Computed values

With LC-ωPBE-D3(BJ)/SMD//B3LYP-D4, we obtain for the aqueous cleavage of the Si-Ge bond of SiH-Ge at a corner of a ten-atom cage cut from silicon and capped with H, as on a (111) face, with Si elsewhere (a cluster model of SiGe) by HF2⁻ (3 additional explicit H₂O, etchant at 1 mol L⁻¹, associative reaction path) (remark: this method missed its lab check; rough, as its top isn't a saddle; ωB97M-V's barriers for Ge and SiGe are far above those from measured etch rates) a Gibbs energy barrier at 25 °C (largest rise from the reactants or any minimum reached first) of 118.5 kJ/mol and a log10 of the Eyring rate per bond in s⁻¹ (25 °C, 1 mol/L of etchant) of -8.0.
With ωB97M-V/C-PCM//B3LYP-D4, we obtain for cleavage of the aluminum-nitrogen (Al-N) bond of the AlN model cluster AlCl2(H2O)-NHAl(OH)2(H2O) by H2O2 in water, the O-O bond of H2O2 remaining whole (3 further explicit waters, etchant at 1 mol/L, an alternative to the lowest path found, a path on which the metal first binds the new group) (remark: this method missed its lab check; the metal has fewer neighbors than in many solids, so may react far more easily than its film; the metal may hold too few waters; ωB97M-V's barriers on metals are below measured ones; forms with a further bridge, which can be much lower, were left out) a Gibbs energy barrier at 25 °C (largest rise from the reactants or any minimum reached first) of 86.2 kJ/mol.
Calculations on Si-C bond rupture in the Si(OH)$_3$-C$_2$H$_5$ model cluster by HF$_2$⁻(aq), representing a pristine or plasma-processed low-k film (cluster + 3 explicit waters, 1 mol dm⁻³ etchant, competing non-lowest path, dissociative) with PBE0-D3(BJ)/SMD//B3LYP-D4 (remark: this method missed its lab check; rough, as a constrained structure stands in for a saddle) yield a Gibbs energy barrier at 25 °C (largest rise from the reactants or any minimum reached first) of 173.7 kJ/mol.
Calculations on the aqueous cleavage of the Zr-O bond of Zr(OH)3-OZr(OH)3 (a cluster model of ZrO2) by F⁻ (no further explicit waters, etchant at 1 mol/L, a path on which the metal first binds the new group) with LC-ωPBE-D3(BJ)/SMD//B3LYP-D4 (remark: this method missed its lab check; the metal has fewer neighbors than in many solids, so may react far more easily than its film; the metal may hold too few waters; with so few waters the barrier may be far off; ωB97M-V's barriers on metals are below measured ones; forms with a further bridge, which can be much lower, were left out) yield a Gibbs energy barrier at 25 °C (largest rise from the reactants or any minimum reached first) of 96.0 kJ/mol and a log10 of the Eyring rate per bond in s⁻¹ (25 °C, 1 mol/L of etchant) of -4.0.